First-principles data

Crystal, System, Functional, Remark, Result
gaseous RhClF2, -, PW6B95-D3(BJ)//ωB97X-D3(BJ), "the singlet is spin-contaminated, so the true gap may be twice this", singlet–triplet energy difference (singlet minus triplet) 31.7 kJ/mol
dissociation of adsorbed HCl into adsorbed Cl and H on Si-terminated NiSi2(111) precovered with 5.2 Cl per nm², in-plane cell area 1.15 nm², harmonic transition-state theory on RPBE//rev-vdW-DF2, -, log10 of the forward rate constant in s⁻¹ at 200 °C 8.2; log10 of the forward rate constant in s⁻¹ at 300 °C 8.9; log10 of the forward rate constant in s⁻¹ at 400 °C 9.4; log10 of the reverse reaction rate per site in s⁻¹ at unit coverages and 300 °C 2.4
amorphous In-Zn-O with In:Zn = 5:1, "O atom (bonded to 4 In; 3.49 Å from the defect) at an O vacancy holding one H (charge +1; as H on metal; the missing O was bonded to 3 In and 1 Zn; nearest metals In at 2.1 Å, In at 2.2 Å, In at 2.6 Å, Zn at 3.3 Å and In at 3.4 Å)", r2SCAN, "not checked against measurements; a learned potential made the glass; without the cell's charged background, about 0.2 eV higher per unit of positive charge; with the core hole its sign may differ", "initial-state O 1s core-level binding energy shift relative to the O average in the defect-free film -0.23 eV; O 1s binding energy shift in the initial-state approximation, relative to the same atom without the defect -0.12 eV"
amorphous Al2O3 on amorphous InGa3Zn2O8, "interstitial O (charge -2; 0.8 Å into the amorphous InGa3Zn2O8 from the interface; nearest its centre are O at 0.0 Å, Al at 1.8 Å and Ga at 2.0 Å) in a stack", PBEsol on HSE06 geometries, atoms' shifts narrowly missed their lab check; one small model of the interface; includes a wider rearrangement of the stack; atoms move off their sites, "defect-induced initial-state O 1s binding-energy shift for one atom 3.0 Å from the defect center (higher-valued of 2 site types at that distance) -0.30 eV; defect-induced O 1s core-level binding-energy shift without final-state effects, for an individual atom 3.1 Å from the defect centre -0.27 eV; defect-induced O 1s core-level binding-energy shift without final-state effects, for an individual atom 3.3 Å from the defect centre -0.49 eV; defect-induced Al 2p core-level binding-energy shift without final-state effects, for an individual atom 3.5 Å from the defect centre -0.42 eV"